DFT results

| Crystal | Space group | Case | Method | Remark | Result | lab value |
|---|---|---|---|---|---|---|
| Sn-substituted InAs (F-43m, 3.7% Sn occupancy on the In site, 6.6×10²⁰ cm⁻³) | - | periodic array of neutral dopants, at the undoped r2SCAN+rVV10 lattice, no spin-orbit coupling | HSE06 on r2SCAN geometries | this method missed its lab check | theoretical Eg(doped) − Eg(undoped), taken between host-like band edges -0.114 eV | - |
| indium zinc oxide (amorphous, 1 In per 5 Zn) | - | Zn atom (bonded to 4 O; 2.95 Å from the defect) at an O vacancy holding two H (charge +2; as one H on metal and a hydroxyl; the missing O was bonded to 3 In; nearest metals In at 2.1 Å, In at 2.2 Å, In at 2.9 Å, Zn at 3.5 Å and In at 3.6 Å) | LAK on r2SCAN geometries | such values missed their lab check; a learned potential made the glass | ⁶⁷Zn quadrupolar coupling constant C_Q 33.3 MHz | - |
| monoclinic HfO2(-111) hydroxylated to 2.3 bridged and 2.3 terminal OH groups/nm² | - | Si atom (bonded to 3 H and N, and to 2 O of the surface) of intact adsorbed trisilylamine, coverage 0.76 per nm² | PBEsol ΔSCF on r2SCAN+rVV10 geometries | its lab check passed, but had no case like this | BE(Si 2p3/2) relative to E_vac of the surface prior to adsorption (single-line experimental calibration) 105.77 eV | - |
| wurtzite AlN with In on 16.7% of the cation sites, with the dopants filling adjacent basal planes in turn | - | stress-free, Al40In8N48 cell | PBEsol | not checked against measurements | cell parameter a 3.177 Å; lattice constant c 5.138 Å | - |
| wurtzite AlN with Lu on 25% of the cation sites | - | stress-free, one quasi-random Al36Lu12N48 cell | HSE06 | the same calculation in r2SCAN+rVV10 missed its lab check | in-plane optical dielectric constant (perpendicular to c) 4.64; ε∞,∥ 4.81 | - |
| adsorbate-free Cu(111) | - | band of the bend of CH bonded to two C (the 5th highest in wavenumber of 8 such; 2 modes per cell) at the reacting site after the step aniline → NHPh* + H* (aniline dissociates at a bond to H), 0.9 nm² cell | PBEsol | such values missed their lab check in r2SCAN+rVV10; the product may have lower forms | mean harmonic wavenumber weighted by IR intensity 925 cm^-1 | - |
| nickel monosilicide(201) surface | No. 62 | outer planes as cut: Ni/Si/Ni/Si at depths of 0.0/0.1/0.3/0.6 Å, axes: 5.2 × 3.4 × 5.6 Å | rev-vdW-DF2 | not checked against measurements | electron work function 5.05 eV | NiSi (Pnma): work function = 4.82 eV |
| gas-phase dissociation Ir(C5Me5)(C2H4)2 → Ir(C2H4)2 + C5Me5 | - | - | ωB97M-V//ωB97X-D3(BJ) | not checked against measurements | bond dissociation energy at 0 K 3.89 eV | - |